First-principles data

When the band of the Hf-O stretch of OH bonded to Hf (mixed with the Hf-O stretch of O bonded to Hf and Si; the lower in wavenumber of 2 such; one mode per cell) at the reacting site after the step Hf-O-H* + SiH(NMe2)3 → Hf-O-SiH(NMe2)2* + HNMe2 (earlier: HfCl4 binds at O-H and loses Cl as HCl, then H2O replaces the grafted group's Cl with OH, releasing HCl (three times)) on low-cristobalite SiO2(101) (single-silanol coverage: 4.9 nm⁻²) (1.6 nm² per periodic cell) is calculated with DFT-PBEsol (remark: not checked against measurements; the product may have lower forms; less sure, as it couples to atoms that were held; rough, from few k-points), the absolute IR intensity A per cell (E ∥ surface, both directions summed) is 370 km/mol.